Calculations on a Si dangling bond (backed by three N) with P in place of the Si near the interface of SiO2 on Si3N4 (model 2) (2.3 Å into the amorphous Si3N4 from interface 1) with r²SCAN (remark: one site in one model; one charge is only metastable; the glass itself may hold the carrier; the same calculation in HSE06 missed its lab check) yield an ε(+1/0) − E_VBM, a-Si3N4 of -0.42 eV.